First-principles data

| compound | symmetry | system | method | remark | result |
|---|---|---|---|---|---|
| 4H-SiC(0001), with one OH on each top Si atom | - | reaction O-H* + SiH3(NiPr2) → O-SiH3* + HNiPr2 (first ligand exchange), 0.98 nm² cell | transition-state theory on HSE06-D3(BJ)//r2SCAN+rVV10 | r2SCAN+rVV10 missed its lab check on barriers; a higher saddle may lie on the way; a lower path may exist; on the hexagonally stacked one of this polytype's two terraces | log10 k (s⁻¹) for barrier crossing from the adsorbed state, 100 °C 4.3; log10 k (s⁻¹) for barrier crossing from the adsorbed state, 200 °C 6.0; log10 k (s⁻¹) for barrier crossing from the adsorbed state, 300 °C 7.1; log10 k (s⁻¹) for barrier crossing from the adsorbed state, 400 °C 7.9 |
| isolated tungsten adatom on the (111) surface of rhodium subjected to 3% tensile biaxial strain | - | - | GGA-PBEsol | - | nearest-neighbor Rh distance at the lowest-energy site 2.28 Å; adatom z coordinate at its ground-state site, with the clean surface's topmost atom at z = 0 1.49 Å; Bader charge q in the most favorable site 0.76 e; unsigned Hirshfeld spin moment of the adatom in its ground-state adsorption site 0.00 Bohr magnetons; energy in the hcp hollow less that in the fcc hollow -0.154 eV |
| reactant complex of the gas-phase oxidative addition Rh(EtCp) + CH3CH2I → Rh(C2H5)(EtCp)I | - | triplet | PBE0-D3(BJ)//ωB97X-D3(BJ) | not checked against measurements | relative enthalpy ΔH at 298 K (isolated reactants taken as zero) -106.1 kJ mol⁻¹ |
| gas-phase ligand-exchange reaction Ta(CH₃)₃Cl₂ + Zn(C₂H₅)₂ → Ta(C₂H₅)(CH₃)₂Cl₂ + Zn(C₂H₅)(CH₃) | - | - | r2SCAN-D4//ωB97X-D3(BJ) | not checked against measurements; DFT didn't confirm the whole path | TS enthalpy at 298 K relative to separated reactants (singlet pathway, step 2 of 2) 18.2 kJ mol⁻¹ |
| amorphous phase of In₂O₃ | - | reaction In-O + CH3OH → In-OCH3 + H-O of one molecule with one In-O bond, at one 2.05 Å bond picked as typical, with the attacked In bonded to 6 O, and the leaving O to 3 In at angles of 102° and 130° to the bond | PBE0-D3(BJ) on r2SCAN+rVV10 geometries | the same calculation in r2SCAN+rVV10 missed its lab check on reaction energies; a learned potential made the glass; other bonds change too; the search is unsure in glasses with a metal; the molecule falls apart with no barrier; the attacked bond doesn't fully break; includes a lasting rearrangement of the glass | net reaction energy E_rxn (reference: molecule in vacuum and empty glass matrix, negative values favorable) 2.97 eV |
| V_As near the Al₂O₃/As-terminated In₀.₅Ga₀.₅As(001) interface | - | 9.7 Å into the In0.5Ga0.5As from interface 1, the upper As-terminated (001) face of In0.5Ga0.5As against Al2O3, at a site bonded to 2 Ga + 2 In | r2SCAN meta-GGA | one site in one model; one charge is only metastable; not converged with the cell's size; the same calculation in HSE06 missed its lab check | ε(+1/-1) − E_VBM, In₀.₅Ga₀.₅As 0.45 eV; ε(0/-1) − E_VBM, In₀.₅Ga₀.₅As 0.42 eV; ε(-1/-2) − E_VBM, In₀.₅Ga₀.₅As 0.84 eV |
| a free-standing (011) film of 8 cation layers cut from polar orthorhombic (Pca21) ZrO2 | - | polar axis c, with 3 H2O taken up on each face per 38 Å² cell | one-shot HSE06 on r2SCAN+rVV10 orbitals and geometries | not checked against measurements; the bare film is only metastable; sensitive to the arrangement of H | ionization potential change ΔI compared with the bare slab (bulk valence band top to vacuum level, both faces averaged) 0.50 eV |
| diamond (carbon) | - | substitutional W, net spin 0 μB at charge +2 and 1 μB at charge +1 | HSE06 + one-dimensional multiphonon theory | such values missed their lab check badly, and real capture can be far faster | hole capture cross section by direct multiphonon emission at 300 K for the defect in charge state +1 2.1e-23 cm²; hole capture cross section by direct multiphonon emission at 450 K for the defect in charge state +1 3.4e-21 cm²; hole capture coefficient C_p at 300 K by direct multiphonon capture, initial charge state +1 3.1e-16 cm³/s; E_a of the hole-capture cross-section σ_p(T) around 300 K (initial charge state q = +1) 0.39 eV |
| amorphous phase of Na₂Si₂O₅ | - | one H2O molecule, at one cell's bottleneck, in a ring of 4 Na, 2 Si and 6 O atoms, centred 1.94 Å from the nearest atom of the undisturbed glass, closest contact H to O 1.48 Å | transition-state theory on r2SCAN+rVV10 | not checked against measurements; a learned potential made the glass; bonds of the glass change; for the intact gas, which may also react with the glass; one of the path's saddles is unconfirmed, so the barrier may be too low; a lower path may be missing; uncertain by an order of magnitude or more; a real film may be far more permeable | base-10 logarithm of the gas permeability of that cell in mol/(m·s·Pa) at 200 °C in the dilute limit -18.5; base-10 logarithm of the gas permeability of that cell in mol/(m·s·Pa) at 400 °C in the dilute limit -17.7 |
| bare Ta(110) surface | - | ordered monolayer of the sulfonic acid C12H26O3S (R-SO3H → RSO3* + ½ H2, R = dodecyl), 3.72 molecules per nm², 2 per cell | rev-vdW-DF2 | this kind of calculation missed its lab check; such tilts were far too large | mean tilt angle θ of the tails relative to the surface normal 50 degrees |
| non-crystalline Ga-Zn oxide of metal composition Ga:Zn = 1:5 | - | O atom (bonded to 4 Zn at 1.93 to 2.02 Å), defect-free, quenched sample 5 | r2SCAN meta-GGA | such values missed their lab check; a learned potential made the glass | ¹⁷O quadrupolar coupling constant C_Q 1.91 MHz; electric field gradient asymmetry parameter 0.85 |
| silicon-I | - | K interstitial defect, charge +1 | PBEsol (partly with r2SCAN force constants) + T-matrix | not checked against measurements | first (lowest) phonon-scattering resonance frequency, from phase shifts, whether sharp or broad 4.3 THz |
| a-In–Ga–Zn–O with cation ratio In:Ga:Zn = 2:3:1 | - | O atom (bonded to 2 In and 2 Ga at 1.82 to 2.59 Å), defect-free, quenched sample 8 | HSE06 on r2SCAN geometries | such values missed their lab check; a learned potential made the glass | ¹⁷O quadrupolar coupling constant C_Q -4.28 MHz |
| surface obtained by adding 13.7 N atoms per nm² to bare Cu(111) | - | recoil ejection of N from the surface, kick along the outward normal to the N atom, which has 4 N-Cu bonds to the surface and is outermost, 0.66 nm² cell at 0 K | r2SCAN meta-GGA | this method missed its lab check on differences between elements' cohesive energies | unrelaxed removal energy of neutral N (all atoms fixed) 5.66 eV |
| bare GaAs(111)A-(2×2) | - | neutral Be atom on Ga's site, 1.66 nm² cell | r2SCAN+rVV10 | a carrier lies partly on the slab's underside | average Be–host bond length in the topmost atomic layer 2.23 Å; mean Be–host bond distance with Be in the 3rd atomic layer 2.29 Å; ⟨d(Be–host)⟩, layer 5 2.28 Å |
| a-In–Ga–Zn–O with cation ratio In:Ga:Zn = 2:1:2 | - | 28 Zn atoms, defect-free, quenched sample 5 | HSE06 on r2SCAN geometries | such values missed their lab check; a learned potential made the glass | mean absolute ⁶⁷Zn NQCC (C_Q) over all Zn nuclei 21.4 MHz; mean absolute ⁶⁷Zn quadrupolar coupling constant C_Q over the 23 sites coordinated by 4 O atoms 22.9 MHz; mean absolute ⁶⁷Zn quadrupolar coupling constant C_Q over the 5 sites coordinated by 5 O atoms 14.4 MHz |
| VN (vanadium nitride) | P6̄m2 | solute Pt atoms, rich limits set by the pure elements or spontaneous vacancies, ignoring other compounds | RPBE on r2SCAN geometries | the same calculation in r2SCAN missed its lab check; this route is in doubt | equilibrium activation energy for diffusion by the V vacancy mechanism, relative to its most stable site (V-rich limit) 5.96 eV; equilibrium activation energy for diffusion by the V vacancy mechanism, relative to its most stable site (N-rich limit) 4.02 eV |
| Cd-doped γ-InSe (space group R3m), 3.12% Cd on the In sublattice, 5.3×10²⁰ cm⁻³ | - | bulk layered crystal, periodic array of neutral dopants, site beside 3 Se and 1 In (in its layer's lower half, along z), at the undoped r2SCAN+rVV10 lattice, site symmetry 3m | r2SCAN on r2SCAN+rVV10 geometries | the same calculation in HSE06 missed its lab check; another form is close in energy, and other methods may prefer it | change in m_opt with SOC relative to without SOC (undoped host, RBA, matched hole density) 1 % |
| amorphous HfOF2 | - | reaction Hf* + 4 F* + C2H6(g) → Hf vacancy + HfF3(C2H5)(g) + HF(g) at a top Hf atom (originally bonded to 6 F), 1.39 nm² cell | rev-vdW-DF2//r2SCAN+rVV10 | r2SCAN+rVV10 missed its lab check on which materials etch; one site of one small amorphous model | overall reaction energy per removed atom 4.52 eV |
| W (tungsten) | Pm3̄n | He interstitial defect, another low site, He next to 4 W, 1.79 Å from the nearest ideal W site | PBEsol on rescaled r2SCAN geometries | not checked against measurements | ZPE-uncorrected site energy measured from the r2SCAN-preferred helium site (4-fold coordinated by tungsten) 0.10 eV |
| amorphous Al₂O₃ with 7.2 F atoms/nm² | - | C atom (bonded to H, 2 C and Pt, and to Al of the surface) of intact adsorbed Pt(MeCp)Me3, coverage 0.90 per nm² | PBEsol ΔSCF on r2SCAN+rVV10 geometries | its lab check passed, but had no case like this; one small patch, and a learned potential made the glass; the surface is metastable, as it has a lower form | C 1s binding energy (referenced to the vacuum level of the adsorbate-free surface, calibrated to one measured line) 290.84 eV |
| second intermediate in the aqueous cleavage of the Si-O bond of SiF3-OGa(OH)2(H2O) (a cluster model of a silicate of Ga) by HF2⁻ | - | 3 further explicit waters, etchant at 1 mol/L, associative path; at this point: adduct | ωB97M-V/SMD//B3LYP-D4 | - | WBI of the Si–O bond to the leaving group 0.62; IAO partial charge of the central Si 2.06 e; IAO partial charge of the leaving oxygen atom -0.86 e |
| substitutional Ta on the Hf site adjacent to a S vacancy in freestanding single-layer 1T-HfS₂ | - | - | HSE06 hybrid DFT | the spin is unsure; such sites, shapes and spins missed their lab check | μ_spin, net, at charge -1 0.0 Bohr magnetons |
| TMS-functionalized α-cristobalite SiO₂(101) with 2.4 O-TMS and 2.4 OH per nm² | - | Al atom (bonded to H and 2 C, and to O of the surface) of intact adsorbed AlHMe2, coverage 0.61 per nm² | PBEsol ΔSCF on r2SCAN+rVV10 geometries | not checked against measurements; one of several forms of this termination | core-level Al 2p3/2 binding-energy shift (relative to Al bonded to H and 2 C in gaseous AlHMe2) -2.35 eV |
| HfO₂/SiO₂ on a (001)-oriented silicon substrate | - | Si atom (bonded to 3 O at 1.60 to 1.80 Å and 1 Hf at 3.02 Å; 1.2 Å from the defect's centre; 0.3 Å into the amorphous HfO2 from the SiO2/HfO2 interface nearest the channel's upper face) at an O vacancy (charge 0; 0.1 Å into the amorphous SiO2 from the SiO2/HfO2 interface nearest the channel's upper face) in a stack | HSE06 ΔSCF | atoms' shifts narrowly missed their lab check; one small model of the interface; the frozen core made Si's shifts 12% too large in test molecules; includes this model's interface dipole | Si 2p binding energy shift with respect to the average in the interior of defect-free silicon 2.16 eV |
| near-interface O dangling bond back-bonded to two Al for amorphous Al₂O₃ on monolayer MoS₂ | - | 1.2 Å into the amorphous Al2O3 from interface 1, total charge 0, reaction: O-H → bare O + H on a nearby anion | r2SCAN+rVV10 | one path at one site in one model; the end is hardly a minimum; only H's modes are counted, with one too many at the saddle; not checked against measurements | change in forward barrier height due to zero-point energy, for hydrogen -0.104 eV; ΔE_ZPE‡ (forward, D) -0.073 eV; ΔZPE of the reverse barrier with hydrogen -0.086 eV; zero-point correction to the reverse barrier with deuterium -0.061 eV; ΔE_ZPE (reaction, H) -0.018 eV; zero-point energy contribution to ΔE of reaction, with deuterium -0.013 eV |
| Ti₂N (dititanium nitride) | P4₂/mnm | vanadium diffusing by the vacancy mechanism, on Ti's site, paired with a vacancy of Ti, rich limits set by the pure elements or spontaneous vacancies, ignoring other compounds | PBEsol on r2SCAN geometries | the same calculation in r2SCAN missed its lab check; diffusion in real samples may be far faster | Q with thermal equilibrium vacancies (Ti-rich limit) 6.86 eV; Q with thermal equilibrium vacancies (N-rich limit) 4.65 eV |
| β-silicon nitride | P6₃/m | Ag substitutional on Si, charge -1, spin 1, about Cs symmetry, nucleus: Ag with 4 N at 2.02 to 2.08 Å, part of the defect and with the most spin | HSE06 hybrid DFT | transition-metal guests' couplings missed their lab check; the orbital term is left out, and may be large | ¹⁰⁷Ag dipolar hyperfine coupling T (A_∥ = a_iso + 2T) -7.56 MHz |
| HfZrO₄ (HZO) | Pc | Pt substitutional on Hf, polar orthorhombic phase, Hf and Zr in alternate (001) planes, charge +1, spin 1/2, about C1 symmetry, nucleus: Pt with 6 O at 1.92 to 2.06 Å, part of the defect, 1.92 Å from the atom with the most spin | r2SCAN on HSE06 geometries | transition-metal guests' couplings missed their lab check; the orbital term is left out, and may be large; in a test radical the isotropic part was over 25% off the all-electron value | ¹⁹⁵Pt dipolar hyperfine constant A_dip (A_∥ = A_iso + 2A_dip) -135 MHz |
| F at the CSL interface of Ru(0001) with two graphene layers | - | most stable interstitial site, one solute atom per 0.82 nm², matched at 13:16 surface cells, rotated by 13.9°, graphene strained by -1% and -1% | r2SCAN+rVV10 | not checked against measurements; an idealized interface, with no sites tried inside the graphene | solute binding energy relative to a substitutional site in bulk Ru, negative if bound -2.97 eV |
| NiAl (nickel monoaluminide) | Pm3̄m | Ru diffusing by the vacancy mechanism, starting from Ru on Al's site and a vacancy of Al, whose lowest pair has Ru moved to Ni's site | r2SCAN meta-GGA | not checked against measurements; a lower, disordered structure isn't counted | vacancy–solute binding energy, positive for attraction 0.50 eV |
| bare GaN(10-10) | - | Si atom (bonded to 4 F, and to N of the surface) of intact adsorbed SiF4, coverage 1.01 per nm² | r2SCAN ΔSCF on r2SCAN+rVV10 geometries | its lab check passed, but had no case like this; partly dissociated, with a bond stretched by over 18% | Si 2p3/2 binding energy (referenced to the vacuum level of the adsorbate-free surface, calibrated to one measured line) 108.63 eV |